DFT results

With r2SCAN, we obtain for Co3NiSn2 in P4/mmm a calculated E_g of 0.00 eV.
Calculations on PtIn2Te5 in R3m with r2SCAN+rVV10 yield a calculated E_g of 0.00 eV.
In the lab, Sb2O5 (phase not stated) shows a band gap of 3.0 eV (anodic passive film on the metal). Calculations on Sb2O5 in C2/c with r2SCANh yield a calculated E_g of 2.31 eV.
Calculations on strontium zinc aluminum sulfide (SrZnAl2S5) in P2_1/c with r2SCAN yield a calculated E_g of 3.87 eV.
Calculations on cesium barium titanium selenide (Cs2BaTiSe5) in P2_1 with rev-vdW-DF2 yield a calculated E_g of 0.60 eV.
With HSE06, we obtain for CuInSiSe4 in I-4 a calculated E_g of 2.15 eV.
With HSE06, we obtain for lanthanum hafnium oxide (La2HfO5) in Cmc2_1 a calculated E_g of 4.89 eV.
With HSE06, we obtain for BaMnO3 (barium manganite) in P-6m2 a calculated E_g of 3.53 eV.
Calculations on HfTe2O5F2 in Cmme with G0W0 with spin-orbit coupling yield a calculated E_g of 5.82 eV.
With r2SCAN+rVV10, we obtain for zinc aluminum tin oxide (ZnAl2SnO6) in P1 a calculated E_g of 2.62 eV.
Calculations on cobalt indium gallium oxide (CoIn2GaO6) in Amm2 with HSE06 yield a calculated E_g of 2.58 eV.
With r2SCAN+rVV10, we obtain for Nb2SeO6 in P2_1 a calculated E_g of 1.08 eV.
Calculations on magnesium beryllium sulfide (MgBeS2) in I-42d with r2SCANh yield a calculated E_g of 4.23 eV.
With r2SCAN+U, we obtain for lithium aluminum chromium oxide (LiAlCr4O6) in C222 a calculated E_g of 2.24 eV.
Calculations on yttrium vanadium germanide (YVGe) in I4/mmm with r2SCAN yield a calculated E_g of 0.00 eV.
With r2SCAN, we obtain for CsRuO4Cl in F-43m (spin-restricted) a calculated E_g of 0.95 eV.